Calculations on a neutral Se vacancy (site 1 of 4) in HgCd$_{5}$Se$_{4}$Te$_{2}$ in Cm (36-atom cell) with DFT-HSE06 yield a mean radial shift ⟨Δr⟩ of the defect's first neighbours (negative if inward) of -0.224 Å and a maximum atomic displacement in the host lattice of 0.997 Å.
Calculations on a neutral O vacancy (site 3 of 3) in pearl ash in P2$_{1}$/c (24-atom cell) with DFT-r2SCAN yield a mean radial shift ⟨Δr⟩ of the defect's first neighbours (negative if inward) of -0.182 Å and a maximum atomic displacement in the host lattice of 0.210 Å.